{"compound": "bare NiSi (010) substrate (Pnma axes, b < a, c)", "system": "S atom (in C4H9S; bonded to C, and to 2 Si of the surface) of reacted BuSH (split into C4H9S (on Si) and H (on Si)), 0.89 nm⁻² coverage", "method": "r2SCAN+rVV10", "remark": "the thin slab distorts; the surface is metastable, as it has a lower form; other products may be lower", "bonded S–C distance [Å]": 1.84, "shortest adsorbate–surface S–Si distance [Å]": 2.30, "max. S-Si bond length (adsorbate-substrate) [Å]": 2.34, "height along the surface normal, measured from the adsorbate-free slab's topmost heavy atom [Å]": 1.7}